DFT results

According to r²SCAN, an O atom (bonded to 3 In and 1 Zn; 2.81 Å from the defect) (the higher in coupling of 2 such) at an O vacancy with one H 4.1 Å away (charge +1; as H on metal; the missing O was bonded to 4 In; the metals nearest to the vacant site are In at 2.2 Å, In at 2.3 Å, In at 2.5 Å, In at 2.7 Å and Zn at 2.9 Å) in amorphous In-Zn-O with In:Zn = 5:1 (remark: such values missed their lab check; a learned potential made the glass; the sign means little, as η is near 1) has a ¹⁷O quadrupolar coupling constant C_Q of -1.43 MHz and an EFG asymmetry parameter η of 0.93.
At the r²SCAN level, an O atom (bonded to 1 Ga and 3 Zn; 2.66 Å from the defect) at an O vacancy holding two H (charge 0; as two H on metals; the missing O was bonded to 4 Zn; nearest metals Zn at 2.0 Å, Zn at 2.1 Å, Zn at 2.4 Å, Zn at 2.8 Å and Zn at 2.9 Å) in amorphous Ga-Zn oxide (Ga:Zn = 1:5) (remark: such values missed their lab check; a learned potential made the glass; includes a lasting rearrangement of the glass) shows a ¹⁷O quadrupolar coupling constant C_Q of 2.79 MHz and an EFG asymmetry parameter η of 0.77.
At the HSE06 on r²SCAN geometries level, an O atom (bonded to 1 Ga and 2 Zn; 3.87 Å from the defect) at an O vacancy holding one H (charge -1; as H on metal; the missing O was bonded to 1 Ga and 2 Zn; nearest metals Zn at 1.4 Å, Ga at 1.6 Å, Zn at 2.3 Å, Zn at 3.2 Å and Zn at 3.3 Å) in amorphous Ga-Zn-O with Ga:Zn = 1:2 (remark: such values missed their lab check; a learned potential made the glass; metals trap two of the electrons, and in HSE06 such forms are almost never as stable as charge +1) shows a ¹⁷O quadrupolar coupling constant C_Q of 5.23 MHz.
At the LAK on r²SCAN geometries level, an O atom (bonded to 2 In and 1 Ga at 1.85 to 2.36 Å) in amorphous In-Ga oxide (In:Ga = 1:5) (defect-free, quenched sample 8) (remark: such values missed their lab check; a learned potential made the glass) shows a ¹⁷O quadrupolar coupling constant C_Q of 4.54 MHz.
At the r²SCAN with semicore states level, an O atom (bonded to 2 In and 2 Zn at 1.99 to 2.19 Å) in amorphous In-Zn-O with In:Zn = 1:5 (defect-free, melt-quenched sample 5) (remark: such values missed their lab check; a learned potential made the glass) shows a ¹⁷O quadrupolar coupling constant C_Q of 2.22 MHz.
At the LAK on r²SCAN geometries level, an O atom (bonded to 1 In and 2 Ga; 3.01 Å from the defect) at interstitial H (charge +1; as a hydroxyl; nearest metals Ga at 2.4 Å, In at 2.6 Å, In at 2.7 Å, In at 3.0 Å and Ga at 3.1 Å) in amorphous In-Ga-O with In:Ga = 1:2 (remark: such values missed their lab check; a learned potential made the glass) shows a ¹⁷O quadrupolar coupling constant C_Q of 4.31 MHz.
At the r²SCAN level, an O atom (neighbours Ga at 1.88 Å (which has 4 O), Ga at 1.91 Å (4 O), Ga at 1.91 Å (4 O); 2.65 Å from the defect) at interstitial H (charge -1; as H on metal; nearest metals Zn at 1.7 Å, Zn at 1.7 Å, Ga at 2.5 Å, Ga at 3.1 Å and Ga at 3.3 Å) in amorphous Ga-Zn-O with Ga:Zn = 2:1 (remark: such values missed their lab check; a learned potential made the glass; usually not the lowest form at this charge; includes a lasting rearrangement of the glass) shows a ¹⁷O quadrupolar coupling constant C_Q of 6.39 MHz and an EFG asymmetry parameter η of 0.31.
At the r²SCAN level, an O atom (bonded to 2 In, 1 Ga and 1 Zn; 3.41 Å from the defect) at two interstitial H from a split H2 (charge 0; as one H on metal and a hydroxyl; the metals nearest to either H are Zn at 1.9 Å, In at 1.9 Å, Ga at 2.4 Å, In at 2.5 Å and Zn at 3.2 Å) in low-density a-InGaZnO4 (ρ = 4.75 g/cm³) (remark: such values missed their lab check; a learned potential made the glass) shows a ¹⁷O quadrupolar coupling constant C_Q of 1.90 MHz and an EFG asymmetry parameter η of 0.10.